First-principles data

Within HSE06, Nb₂Pd (space group C2/m, no. 12) is found to have a mean atomic volume of 16.6 Å³ per atom.
Mg₅InSi (space group P4/mmm, no. 123) was studied in PBEsol, where its mean atomic volume equals 21.9 Å³ per atom.
Within mBEEF, BaIn2 (space group Imma) is found to have a mean atomic volume of 32.8 Å³ per atom.
Within r2SCAN, KBaSeI (space group P4/mmm, no. 123) is found to have a mean atomic volume of 39.6 Å³ per atom.